Simulation summary

Compound & System & Method & Remark & F 1s core ionization energy (relative to the vacuum level of the surface with no adsorbate, calibrated using one experimental peak) [eV] \\
\hline
surface-hydroxylated m-HfO$_2$(001) (7.6 OH_br/nm²) & F atom (bonded to Mo; F-Mo 1.85 Å; one of 3 alike) of intact adsorbed MoF6, at a coverage of 0.95/nm² & HSE06 ΔSCF on r2SCAN+rVV10 geometries & its lab check passed, but had no case like this; at best metastable, as a reacted form is lower; less sure, as electrons probably drifted into a level that the hole pulls down & 689.66 \\
surface-hydroxylated m-ZrO$_2$($\bar{1}$11) (4.5 OH_br/nm²) & F atom (bonded to Si) of intact adsorbed SiF4, at a coverage of 0.75/nm² & PBEsol ΔSCF on r2SCAN+rVV10 geometries & its lab check passed, but had no case like this; a bond of the surface opens & 690.11 \\